First-principles data

formula	case	method	remark	absolute IR intensity A per cell (E-field perpendicular to the surface) [km/mol]
α-cristobalite SiO2(101) with 4.9 single silanols per nm²	band of the bend of OH bonded to Si (mixed with the Si-O stretch of OH bonded to Si; the lower in wavenumber of 2 such; 3 modes per cell) at the reacting site after the step O-H* + Hf(OMe)4 → O-Hf(OMe)3* + MeOH, 1.6 nm² cell	DFT-PBEsol	not checked against measurements; the product may have lower forms	78